First-principles data

isolated Cr⁰–Ag⁰ atom pair, lowest state found, φ defined by V(r) = (Z_1Z_2e²/4πε_0r)φ(r) / scalar-relativistic r²SCAN (remark: not checked against measurements) / screening function at r = 0.6 Å 0.0376 / screening function at r = 0.7 Å 0.0243 / screening function at r = 0.8 Å 0.0162 / screening function at r = 0.9 Å 0.0111 / screening function at r = 1 Å 0.00782 / screening function at r = 1.1 Å 0.00555